Formula, Space group, Case, Functional, Remark, Result
4H-SiC, P63mc, "As on Si's site next to Be on Si's site, 4H polytype, charge -1, on the Si site with 4 C at 1.89 to 1.90 Å", DFT (r2SCAN), such values missed their lab check, "initial-state shift in C 1s core-electron binding energy (ΔCEBE) from its perfect-crystal value, for a single atom 1.1 Å from the defect center -0.42 eV; initial-state chemical shift of the C 1s binding energy with respect to the defect-free host, averaged over 2 atoms located 2.4 Å from the center of the defect -1.34 eV; initial-state chemical shift of the C 1s binding energy with respect to the defect-free host, averaged over 2 atoms located 2.5 Å from the center of the defect 0.43 eV; initial-state shift in Si 2p core-electron binding energy (ΔCEBE) from its perfect-crystal value, for a single atom 2.6 Å from the defect center -0.47 eV; initial-state shift in C 1s core-electron binding energy (ΔCEBE) from its perfect-crystal value, for a single atom 3.2 Å from the defect center -1.39 eV; initial-state shift in C 1s core-electron binding energy (ΔCEBE) from its perfect-crystal value, for a single atom 3.3 Å from the defect center 0.44 eV"
carbon, "Fd-3m, No. 227", "Sc_C center, q = -1", DFT (r2SCAN), such values missed their lab check; one k-point can split like atoms by about 0.3 eV, "initial-state chemical shift of the C 1s binding energy with respect to the defect-free host, averaged over 4 atoms located 1.9 Å from the center of the defect -3.48 eV; initial-state chemical shift of the C 1s binding energy with respect to the defect-free host, averaged over 12 atoms located 2.6 Å from the center of the defect -0.75 eV"